Computed values

compound, symmetry, method, remark, result, lab value
SrMgSn(PO₄)₂, "P-1, No. 2", DFT-r2SCAN, -, phonon cutoff frequency 1178 cm^-1; highest longitudinal-optic mode frequency at the Brillouin zone centre 1176 cm^-1; average phonon frequency ⟨ω⟩ 445 cm^-1; Debye temperature Θ_D based on the mean phonon frequency ⟨ω⟩ 854 K; largest gap in the vibrational density of states (VDOS) 262 cm^-1; vibrational zero-point energy 82.8 meV/atom, -
Nd2O3, Ia-3, DFT-r2SCAN, -, phonon cutoff frequency 567 cm^-1; highest longitudinal-optic mode frequency at the Brillouin zone centre 567 cm^-1; average phonon frequency ⟨ω⟩ 282 cm^-1; Debye temperature Θ_D based on the mean phonon frequency ⟨ω⟩ 541 K; largest gap in the vibrational density of states (VDOS) 37 cm^-1; vibrational zero-point energy 52.4 meV/atom, -
CoCr₂SeS₃, "Imm2, No. 44", DFT-r2SCAN, -, phonon cutoff frequency 383 cm^-1; highest longitudinal-optic mode frequency at the Brillouin zone centre 379 cm^-1; average phonon frequency ⟨ω⟩ 233 cm^-1; Debye temperature Θ_D based on the mean phonon frequency ⟨ω⟩ 447 K; largest gap in the vibrational density of states (VDOS) 7 cm^-1; vibrational zero-point energy 43.4 meV/atom, -
Cs2SrV4O12, P4/mmm, DFT-r2SCAN, -, phonon cutoff frequency 1036 cm^-1; highest longitudinal-optic mode frequency at the Brillouin zone centre 1025 cm^-1; average phonon frequency ⟨ω⟩ 359 cm^-1; Debye temperature Θ_D based on the mean phonon frequency ⟨ω⟩ 688 K; largest gap in the vibrational density of states (VDOS) 131 cm^-1; vibrational zero-point energy 66.7 meV/atom, -
C₂H₆ClCuSe, "P2₁/c, No. 14", r2SCAN+rVV10, -, phonon cutoff frequency 3173 cm^-1; average phonon frequency ⟨ω⟩ 1037 cm^-1; Debye temperature Θ_D based on the mean phonon frequency ⟨ω⟩ 1990 K; largest gap in the vibrational density of states (VDOS) 1553 cm^-1; vibrational zero-point energy 192.9 meV/atom; specific heat c_v at 298 K 0.660 kJ/(kg K), -
rhombohedral graphite (C), R-3m, r2SCAN+rVV10, -, phonon cutoff frequency 1629 cm^-1; average phonon frequency ⟨ω⟩ 938 cm^-1; Debye temperature Θ_D based on the mean phonon frequency ⟨ω⟩ 1800 K; largest gap in the vibrational density of states (VDOS) 0 cm^-1; vibrational zero-point energy 174.5 meV/atom; specific heat c_v at 298 K 0.698 kJ/(kg K), "C (diamond, Fd-3m): Debye temperature = 1860 K (approximate)"
pyrite-type RuS₂, -, DFT-r2SCAN, -, phonon cutoff frequency 441 cm^-1; average phonon frequency ⟨ω⟩ 306 cm^-1; Debye temperature Θ_D based on the mean phonon frequency ⟨ω⟩ 587 K; largest gap in the vibrational density of states (VDOS) 14 cm^-1; vibrational zero-point energy 56.9 meV/atom; specific heat c_v at 298 K 0.375 kJ/(kg K), -
K3NaMo2O8, C2/c, DFT-r2SCAN, -, phonon cutoff frequency 937 cm^-1; average phonon frequency ⟨ω⟩ 311 cm^-1; Debye temperature Θ_D based on the mean phonon frequency ⟨ω⟩ 596 K; largest gap in the vibrational density of states (VDOS) 450 cm^-1; vibrational zero-point energy 57.8 meV/atom; specific heat c_v at 298 K 0.607 kJ/(kg K), -
BiSiSe₃, "R-3, No. 148", r2SCAN+rVV10, -, phonon cutoff frequency 540 cm^-1; average phonon frequency ⟨ω⟩ 167 cm^-1; Debye temperature Θ_D based on the mean phonon frequency ⟨ω⟩ 321 K; largest gap in the vibrational density of states (VDOS) 116 cm^-1; vibrational zero-point energy 31.1 meV/atom; specific heat c_v at 298 K 0.244 kJ/(kg K), -
Hf₂RuPdSb₂, "I-42d, No. 122", DFT-r2SCAN, -, phonon cutoff frequency 245 cm^-1; highest longitudinal-optic mode frequency at the Brillouin zone centre 245 cm^-1; average phonon frequency ⟨ω⟩ 149 cm^-1; Debye temperature Θ_D based on the mean phonon frequency ⟨ω⟩ 286 K; largest gap in the vibrational density of states (VDOS) 0 cm^-1; vibrational zero-point energy 27.7 meV/atom, -
SnV₃O₈, "P1, No. 1", r2SCAN+U, -, phonon cutoff frequency 826 cm^-1; highest longitudinal-optic mode frequency at the Brillouin zone centre 806 cm^-1; average phonon frequency ⟨ω⟩ 400 cm^-1; Debye temperature Θ_D based on the mean phonon frequency ⟨ω⟩ 767 K; largest gap in the vibrational density of states (VDOS) 0 cm^-1; vibrational zero-point energy 74.4 meV/atom, -
La₂HfO₅, "Pnma, No. 62", DFT-r2SCAN, -, phonon cutoff frequency 753 cm^-1; average phonon frequency ⟨ω⟩ 290 cm^-1; Debye temperature Θ_D based on the mean phonon frequency ⟨ω⟩ 556 K; largest gap in the vibrational density of states (VDOS) 0 cm^-1; vibrational zero-point energy 53.9 meV/atom; specific heat c_v at 298 K 0.308 kJ/(kg K), -
AgAlSiS4, I-4, DFT-r2SCAN, -, phonon cutoff frequency 560 cm^-1; highest longitudinal-optic mode frequency at the Brillouin zone centre 560 cm^-1; average phonon frequency ⟨ω⟩ 262 cm^-1; Debye temperature Θ_D based on the mean phonon frequency ⟨ω⟩ 504 K; largest gap in the vibrational density of states (VDOS) 26 cm^-1; vibrational zero-point energy 48.8 meV/atom, -
Ba₂InIrO₆, "C2/m, No. 12", DFT-r2SCAN, "has imaginary modes; may be too low, without LO-TO splitting", phonon cutoff frequency 769 cm^-1, -
V2OF4, C2/c, r2SCAN+U, -, phonon cutoff frequency 647 cm^-1; highest longitudinal-optic mode frequency at the Brillouin zone centre 647 cm^-1; average phonon frequency ⟨ω⟩ 318 cm^-1; Debye temperature Θ_D based on the mean phonon frequency ⟨ω⟩ 610 K; largest gap in the vibrational density of states (VDOS) 0 cm^-1; vibrational zero-point energy 59.1 meV/atom, -
brannerite-type MnV₂O₆, "C2/m, No. 12", r2SCAN+U, -, phonon cutoff frequency 947 cm^-1; highest longitudinal-optic mode frequency at the Brillouin zone centre 947 cm^-1; average phonon frequency ⟨ω⟩ 394 cm^-1; Debye temperature Θ_D based on the mean phonon frequency ⟨ω⟩ 755 K; largest gap in the vibrational density of states (VDOS) 0 cm^-1; vibrational zero-point energy 73.2 meV/atom, -